Calculated properties

Pb2Ca2Sb2Se (No. 139)
functional: GLLB-SC
computed direct band gap: 1.127 eV